Simulation summary

DFT (r2SCAN) run on CsCl-type RuGa, (110)-oriented surface, RuGa termination above RuGa finished: outer atoms move out from slab middle (Ru) = -0.07 Å, outer atoms move out from slab middle (Ga) = 0.06 Å